Computed values

When altaite (lead monotelluride) (uniaxial strain ε = +2.4% along [111]) is calculated with SG4, the theoretical band gap is 0.39 eV. As measured, unstrained PbTe (Fm-3m) has a band gap of 0.3 eV (approximate). We ran r2SCAN meta-GGA on HfTaW2Mo4 [P4/mmm] and found that its density of states within about 0.2 eV of the Fermi energy is 0.561 states/eV per atom. We ran MACE-MPA-0+D3(BJ) (machine-learned potential) on CaBiAsO₆ [P312] (+1% (11-20) biaxial strain, out-of-plane dimension fixed) and found that its energy difference ΔE with respect to the unstrained lattice is 1.960 meV/atom and its average in-plane stress (σxx + σyy)/2 (tensile > 0) is 2.293 GPa. When LaLu2In [P4/mmm] is calculated with vdW-DF, the cell volume per atom is 30.7 A^3/atom. When Cu2HgSnTe4 [I-42m] (+1.5% biaxial strain in the (001) plane) is calculated with r²SCAN+D3(BJ)-ATM, the cell volume per atom is 30.2 A^3/atom. We ran PET-OMat-S+D3(BJ) (machine-learned potential) on 3R-tungsten(IV) sulfide (+1.2% shear deformation between [11-20] and [1-100]) and found that its energy difference ΔE with respect to the unstrained lattice is 0.783 meV/atom and its shear component of the stress tensor is 1.151 GPa. We ran HSE06 hybrid DFT on Si7C [P-4m2] (-2.4% biaxial strain in the (110) plane) and found that its cell volume per atom is 16.7 A^3/atom. We ran DFT (PBEsol) on silver indium ditelluride [I-42d] (pressurized to 1.5 GPa) and found that its theoretical Eg (direct) is 0.150 eV. Experimentally, AgInTe2 (I-42d) at ambient pressure has a smallest direct gap of 1.12 eV (300 K, absorption).